Calculations on Sn₂CuV (space group P4/mmm, #123) with optB88-vdW (remark: not the ground state; doubtful) yield an elastic constant C13 of 85.62 GPa, an elastic constant C33 of 153.8 GPa, an elastic constant C44 of 19.17 GPa, a Hill-averaged Poisson ratio of 0.402, a longitudinal sound velocity vl (polycrystalline) of 3.978 km s⁻¹ and a vt (polycrystal) of 1.610 km s⁻¹.

Calculations on AgRuW₂ (space group P4/mmm, #123) with DFT-r2SCAN yield an elastic constant C13 of 198.2 GPa, an elastic constant C33 of 408.9 GPa, an elastic constant C44 of 155.7 GPa and a Hill-averaged Poisson ratio of 0.309.

Calculations on CdPb2Br6 (space group R-3m) with rVV10 yield an elastic constant C13 of 13.33 GPa, an elastic constant C33 of 24.63 GPa, an elastic constant C44 of 7.81 GPa and a Hill-averaged Poisson ratio of 0.324.

With DFT-PBEsol, we obtain for MgRaSbH (space group P3m1, #156) (lattice fixed to that of RaMgAsH) an elastic constant C13 of 41.96 GPa, an elastic constant C33 of 56.19 GPa, an elastic constant C44 of 39.92 GPa, a Hill-averaged Poisson ratio of 0.280, a longitudinal sound velocity vl (polycrystalline) of 3.855 km s⁻¹ and a vt (polycrystal) of 2.130 km s⁻¹.

Calculations on Ni₅Fe₂Nb (space group I4/mmm, #139) with DFT-PBEsol yield an elastic constant C13 of 178.8 GPa, an elastic constant C33 of 312.4 GPa, an elastic constant C44 of 136.8 GPa, a largest atomic spin magnetic moment of 2.299 Bohr magnetons, a Hill-averaged Poisson ratio of 0.312 and a longitudinal sound velocity vl (polycrystalline) of 6.131 km s⁻¹.

With HSEsol, we obtain for MoCrC₂ (space group P-6m2, #187) an elastic constant C13 of 207.6 GPa, an elastic constant C33 of 961.9 GPa, an elastic constant C44 of 309.6 GPa, a Hill-averaged Poisson ratio of 0.222, a longitudinal sound velocity vl (polycrystalline) of 9.852 km s⁻¹ and a vt (polycrystal) of 5.892 km s⁻¹.

Calculations on ordered Mg₀.₅Cd₀.₅BeS₂ (space group P3m1, #156) with DFT-r2SCAN yield an elastic constant C13 of 46.15 GPa, an elastic constant C33 of 175.8 GPa, an elastic constant C44 of 16.16 GPa, a Hill-averaged Poisson ratio of 0.340, a longitudinal sound velocity vl (polycrystalline) of 5.869 km s⁻¹ and a vt (polycrystal) of 2.887 km s⁻¹.

Calculations on GaBN₂ (space group P-4m2, #115) with DFT-r2SCAN yield an elastic constant C13 of 176.7 GPa, an elastic constant C33 of 525.9 GPa, an elastic constant C44 of 212.8 GPa, a Hill-averaged Poisson ratio of 0.222, a Vickers hardness (empirical model) of 27.61 GPa and a longitudinal sound velocity vl (polycrystalline) of 9.784 km s⁻¹.

With DFT (LDA), we obtain for HfFeMnGe₂ (space group I-4m2, #119) an elastic constant C13 of 145.4 GPa, an elastic constant C33 of 264.4 GPa, an elastic constant C44 of 65.80 GPa, a largest atomic spin magnetic moment of 2.014 Bohr magnetons, a MAE (positive for easy axis) of -0.009 meV atom⁻¹ and a uniaxial magnetocrystalline anisotropy constant Ku (positive for easy axis) of -0.104 MJ/m³.

Calculations on Cs3RbS2 (space group P-4m2) with DFT-PBEsol yield an elastic constant C13 of 9.89 GPa, an elastic constant C33 of 28.40 GPa, an elastic constant C44 of 5.14 GPa, a Hill-averaged Poisson ratio of 0.321, a longitudinal sound velocity vl (polycrystalline) of 2.608 km s⁻¹ and a vt (polycrystal) of 1.340 km s⁻¹.

With DFT-PBEsol, we obtain for CoRhMo₂ (space group P4/mmm, #123) an elastic constant C13 of 202.3 GPa, an elastic constant C33 of 466.7 GPa, an elastic constant C44 of 189.6 GPa, a Hill-averaged Poisson ratio of 0.284, a longitudinal sound velocity vl (polycrystalline) of 6.638 km s⁻¹ and a vt (polycrystal) of 3.643 km s⁻¹.

Calculations on AgCrHf₂ (space group P4/mmm, #123) with DFT-PBEsol yield an elastic constant C13 of 117.0 GPa, an elastic constant C33 of 150.7 GPa, an elastic constant C44 of 51.36 GPa, a Hill-averaged Poisson ratio of 0.366, a longitudinal sound velocity vl (polycrystalline) of 3.936 km s⁻¹ and a vt (polycrystal) of 1.810 km s⁻¹.

Calculations on GaLuB₂O₆ (space group R-3, #148) with DFT-r2SCAN yield an elastic constant C13 of 115.6 GPa, an elastic constant C33 of 227.4 GPa, an elastic constant C44 of 80.95 GPa, a Hill-averaged Poisson ratio of 0.297, a longitudinal sound velocity vl (polycrystalline) of 7.018 km s⁻¹ and a vt (polycrystal) of 3.773 km s⁻¹.

Calculations on CsSrSb (space group P63/mmc) with DFT-r2SCAN yield an elastic constant C13 of 14.83 GPa, an elastic constant C33 of 32.86 GPa, an elastic constant C44 of 22.82 GPa, a Hill-averaged Poisson ratio of 0.214, a longitudinal sound velocity vl (polycrystalline) of 3.152 km s⁻¹ and a vt (polycrystal) of 1.900 km s⁻¹.

With DFT-r2SCAN, we obtain for Yb₂O₂Te (space group P-3m1, #164) (pressurized to 3 GPa) an elastic constant C13 of 80.18 GPa, an elastic constant C33 of 240.1 GPa, an elastic constant C44 of 85.19 GPa, a Hill-averaged Poisson ratio of 0.260, a longitudinal sound velocity vl (polycrystalline) of 4.835 km s⁻¹ and a vt (polycrystal) of 2.755 km s⁻¹.

With DFT-PBEsol, we obtain for FePd₂Co₂ (space group I4mm, #107) an elastic constant C13 of 185.0 GPa, an elastic constant C33 of 274.9 GPa, an elastic constant C44 of 110.1 GPa, a largest atomic spin magnetic moment of 2.826 Bohr magnetons, a Hill-averaged Poisson ratio of 0.328 and a longitudinal sound velocity vl (polycrystalline) of 5.570 km s⁻¹.